TiNi6Pd (P4/mmm)
functional: r2SCAN meta-GGA
heat of formation: -0.17 eV per atom

Cs4O10Pu3 (P-1)
functional: r2SCAN+U
heat of formation: -2.56 eV per atom

LiO6TiV2 (P1)
functional: r2SCAN+U
heat of formation: -2.72 eV per atom

La2RhTl8 (P4/mmm)
functional: r2SCAN meta-GGA
heat of formation: -0.35 eV per atom